DFT results

Formula & Method & Minimum adatom–B distance at the TS of the lowest-barrier hop [Å] & Height h at the TS of the most favorable hop, above the top atom of the clean surface [Å] & q_Bader at the saddle point of the easiest hop [e] & Magnitude of the Hirshfeld atomic spin population N↑ − N↓ of the adatom at the easiest hop's saddle point [μB] \\
\hline
a single Au adatom on monolayer h-BN under 1.5% of biaxial tension & r2SCAN+rVV10 & 2.44 & 2.49 & -0.06 & 0.80 \\